DFT results

Ba2LaPaO6 in P2_1/c, monoclinic
functional: r2SCAN shifted to the HSE06 gap + SOC
index of refraction at 589 nm almost perpendicular to the ab-plane: 1.95
real part of the refractive index for E ∥ b at 589 nm: 1.96
index of refraction at 3° to the a-axis for a wavelength of 589 nm: 1.97

Rb2CoSe2 in Ibam, orthorhombic
functional: r2SCAN+rVV10 shifted to the HSE06 gap
n (E ∥ a, λ = 589 nm): 1.98
real part of the refractive index for E ∥ b at 589 nm: 1.99
refractive index along the c axis at 589 nm: 2.17

Li3PaI2Cl6 in C2/m
functional: r2SCAN shifted to the HSE06 gap + SOC
real part of the refractive index for E ∥ b at 589 nm: 2.04
refractive index (589 nm, 16° from c): 2.09
index of refraction at 16° to the a-axis for a wavelength of 589 nm: 2.16

GaAlSe2 in I4/mcm
functional: r2SCAN shifted to the HSE06 gap
refractive index perpendicular to the c axis at 589 nm: 3.37
refractive index along the c axis at 589 nm: 3.56

PbHgBr4 in C2/m
functional: r2SCAN+rVV10 shifted to the HSE06 gap
refractive index at 589 nm nearly normal to the bc plane: 2.27
real part of the refractive index for E ∥ b at 589 nm: 2.32
refractive index (589 nm, 6° from c): 2.36

K2PaSe3 in C2/m, monoclinic
functional: r2SCAN+rVV10 shifted to the HSE06 gap
RI (λ = 589 nm, ⊥ ab plane): 2.12
real part of the refractive index for E ∥ b at 589 nm: 2.22
n (E ∥ a, λ = 589 nm): 2.23

MoN2F5 in Immm
functional: r2SCAN+U+rVV10 shifted to the HSE06 gap
n (E ∥ a, λ = 589 nm): 1.51
real part of the refractive index for E ∥ b at 589 nm: 1.77
refractive index along the c axis at 589 nm: 1.72

K2SeBr4 in I4/mmm, tetragonal
functional: r2SCAN+rVV10 shifted to the HSE06 gap
refractive index perpendicular to the c axis at 589 nm: 2.33
refractive index along the c axis at 589 nm: 1.66

Zr3SnO8 in I-42m, tetragonal
functional: r2SCAN shifted to the HSE06 gap
refractive index perpendicular to the c axis at 589 nm: 2.20
refractive index along the c axis at 589 nm: 2.11

BeCoI4 in I-4, tetragonal
functional: r2SCAN+U+rVV10 shifted to the HSE06 gap
refractive index perpendicular to the c axis at 589 nm: 2.14
refractive index along the c axis at 589 nm: 2.15

BaAgAsTe3 in P2_1/m, monoclinic
functional: r2SCAN+rVV10 shifted to the HSE06 gap
refractive index (589 nm, 11° from c): 4.63
index of refraction at 28° to the a-axis for a wavelength of 589 nm: 5.11
real part of the refractive index for E ∥ b at 589 nm: 5.65

KPtPaTe3 in Cmcm, orthorhombic
functional: r2SCAN+rVV10 shifted to the HSE06 gap
n (E ∥ a, λ = 589 nm): 3.56
real part of the refractive index for E ∥ b at 589 nm: 2.81
refractive index along the c axis at 589 nm: 3.01